Calculated properties

Compound & System & Method & Remark & Result \\
\hline
the gas-phase dissociation InMe(NCO) → InMe + NCO & - & PBE0-D3(BJ)//ωB97X-D3(BJ) & not checked against measurements & BDE(0 K) 2.65 eV \\
interstitial H in amorphous In-Ga-Zn oxide (In:Ga:Zn = 2:1:3) & 162-atom sample no. 4, Fermi level at the conduction band minimum, against ½H2 & DFT (r2SCAN) & a learned potential made the glass; not checked against measurements; the trap may ionise in a larger cell & energy of formation at the most favourable site as a hydroxyl group with two neighbouring trapped electrons (charge -1) 0.34 eV \\